Simulation summary

gamma′-Co$_{3}$Ta; BLYP; electronic density of states near the Fermi level (within about 0.2 eV) 1.027 states/eV per atom; avg. Fermi velocity v$_{F}$ 2.470 10⁵ m/s